Simulation summary

1. TiSn₃S₄TeSe₃ (R3m): r²SCAN (remark: doubtful: it includes the strain energy of another functional's geometry) ΔEf -0.59 eV per atom
2. Al₃NPSb (Cm): SCAN average DOS within approximately ±0.4 eV of the Fermi level 0.130 states/eV per atom